DFT results

[r²SCAN] In₃GaAl₄Sb₈ (space group Pm, #6), Vac_Sb× defect (site 3 of 8), supercell of 32 atoms: calculated E_gap (HOMO-LUMO) = 0.000 eV